| Compound | Case | Method | Remark | Average tail tilt angle from the surface normal [degrees] |
|---|---|---|---|---|
| clean Ta(110) single-crystal surface | ordered monolayer of the thiol C18H38S (R-SH → RS* + ½ H2, R = octadecyl), 3.72 molecules per nm², 2 per cell | rev-vdW-DF2 | this kind of calculation missed its lab check; such tilts were far too large | 49.5 |
| clean Ag(111) single-crystal surface | ordered monolayer of the amine C8H19N (R-NH2 → RNH2*, R = octyl), 5.56 molecules per nm², 2 per cell | rev-vdW-DF2 | this kind of calculation missed its lab check; such tilts were far too large; not every molecule is bonded to the surface | 23.5 |
| clean Pt(111) single-crystal surface | ordered monolayer of the phosphonic acid C8H19O3P (R-PO(OH)2 → RPO3H* + ½ H2, R = octyl), 4.28 molecules per nm², 2 per cell | rev-vdW-DF2 | this kind of calculation missed its lab check; such tilts were far too large; includes a rearrangement of the surface | 43.5 |
| bare tetragonal SrTiO3(001), SrO-ended | ordered monolayer of the phosphonic acid C18H39O3P (R-PO(OH)2 → RPO3H* + H*, R = octadecyl, H* on a surface anion), 4.95 molecules per nm², 3 per cell | rev-vdW-DF2 | this kind of calculation missed its lab check; such tilts were far too large | 30.3 |